HSE predicts that a (110)-oriented chalcopyrite AgAlS₂ surface (6.0 Å film) has an ionization energy of 6.80 eV.
GGA-PBEsol predicts that Sn at the Zr position in rhombohedral Hf₂Zr₂CN₃ (R3̄m, rhombohedral) (1 in 8) has a density of states within about 0.4 eV of the Fermi level of 0.292 states/eV per atom.
r2SCAN+rVV10 gives a neutral O-site vacancy (site 1 of 4) in monoclinic HfZrO₄ (Pc, monoclinic) (24-atom cell, from the pure elements) (remark: doubtful: it includes the strain energy of another functional's geometry) a formation energy of 6.88 eV.
GGA-PBE gives the (10-10) surface of Zr2BC (R-3m) (5.8 Å film) a surface energy of 3.10 J/m2.
PW91 gives a thin (0001)-oriented layer of Ag (about 14 Å thick, with Rh for the outermost Ag) a density of states within about 0.2 eV of the Fermi level of 1.058 states/eV per atom and a spin polarisation near the Fermi level of -48.65 %.
DFT-LDA predicts that a (112̄0)-oriented rhombohedral CaHfO₂F₂ surface (R3m, rhombohedral) (7.3 Å film) has an electron affinity of 1.62 eV.
rev-vdW-DF2 predicts that trigonal TiHfSe₄ (P3̄m1, trigonal) (remark: doubtful) has a lattice constant c of 12.11 Å.
GGA-PBE gives a (112̄0)-oriented rhombohedral NaYF₄ surface (R3̄m, rhombohedral) (3.8 Å film) an ionization energy of 7.98 eV.
PET-OMat-S (machine-learned potential) predicts that S at the Br position in orthorhombic AuBr (Fddd, orthorhombic) (under +2% of biaxial strain in the (110) plane, 1 in 16) has a substitution energy of 0.96 eV.
r²SCAN predicts that cubic LaAg₂Mg (Fm3̄m, cubic) has a density of states within about 0.4 eV of the Fermi level of 0.708 states/eV per atom.
DFT-LDA predicts that the (10-10) surface of PtCuSn2 (P-3m1) (3.5 Å film) has a surface energy of 1.04 J/m2.
PBE+D3(BJ) gives the neutral H interstitial in B3 MgO (32-atom cell, O-rich) (remark: doubtful: it includes the strain energy of another functional's geometry) a formation energy of 2.61 eV.
DFT-LDA gives Al at the Pt position (next to 6 Se) in trigonal PtSSe (P3m1, trigonal) (1 in 8) (remark: doubtful: it includes the strain energy of another functional's geometry) a substitution energy of -1.29 eV.
GGA-PBEsol predicts that a neutral Cu interstitial in rock-salt BaS (Fm-3m) (32-atom cell, S-rich) has a formation energy of 1.83 eV.
GGA-PBE gives a (110)-oriented cubic NiAg surface (Pm3̄m, cubic) (12.7 Å film) a computed band gap of 0.00 eV.
rev-vdW-DF2 gives a sheet of NbSe2 (P63/mmc) (3 layers) a density of states within about 0.2 eV of the Fermi level of 0.901 states/eV per atom.
GGA-PBEsol predicts that Nb at the Ta position in γ-Ba₄Ta₂O₉ (P6₃/m, hexagonal) (1 in 4) has a computed widest gap near the Fermi level of 3.954 eV and a computed gap between filled and empty levels of 3.954 eV.
r²SCAN gives monoclinic WMoTe₄ (P2₁/m, monoclinic) a density of states within about 0.4 eV of the Fermi level of 0.267 states/eV per atom.
GGA-PBE predicts that TaN (P-62m) has a formation energy of -1.18 eV/atom. In experiments on TaN (phase not stated), the formation enthalpy is -252 kJ/mol, or -1.31 eV/atom (298 K).
GGA-PBE gives rhombohedral TiVC₂ (R3̄m, rhombohedral) a volume of 9.5 Å³/atom.
DFT-LDA gives the (100) surface of In2GaAs3 (I-4m2) (6.3 Å film) a computed smallest direct gap of 0.653 eV.
SevenNet-0 (machine-learned potential) predicts that cubic PdSeS (P2₁3, cubic) has a volume of 18.7 Å³/atom.
GGA-PBEsol gives Zr at the Th position in hexagonal ThRhGa (P6̄2m, hexagonal) (16.7% Zr) a density of states within about 0.4 eV of the Fermi level of 0.660 states/eV per atom.
HSE06@PBE gives trigonal CdAl₂HfO₆ (P3̄m1, trigonal) a computed smallest direct gap of 3.412 eV.